First-principles data

DFT-HSE06 predicts that the (110) Zr5Ru surface (space group P4/mmm) (6.9 Å film) (remark: doubtful: it includes the strain energy of another functional's geometry) has a surface energy γ of 1.7 J m⁻².
MACE-MPA-0 (machine-learned potential) gives tantalum replacing niobium (Ta_Nb) (site 2 of 2) in Ti5Nb3CN7 (space group Cm) (1 in 6) an energy of substitution of -0.1 eV.
DFT-r2SCAN predicts that MgHgZn2SeS3 (space group Cm) has a transverse wave speed cT in a polycrystalline solid of 2.170 km s⁻¹ and a Debye temperature from elastic constants of 256.2 K.
DFT-r2SCAN gives the neutral cobalt vacancy (V_Co) in SrCoRuGe2 (space group I-4m2) (25-atom cell, from the pure elements) a defect formation energy of 1.1 eV.
DFT-PBEsol gives Bi substituting for Ti in Ti2GeO6 (space group P42/mnm) (1 in 8) an energy of substitution of 7.3 eV.
r²SCAN+D3(BJ) predicts that a sheet of 2H-MoSSe (space group P63mc) (2 layers) has a hole conductivity effective mass (directional harmonic mean) of 1.264 m_0.
DFT-r2SCAN gives the (110) surface of PdAl (space group P213) (3.4 Å film) a surface energy γ of 1.7 J m⁻².
DFT-r2SCAN predicts that Ga substituting for Al (site 9 of 9) in PtAgCuAl9 (space group P4mm) (1 in 36) has an energy of substitution of 0.1 eV.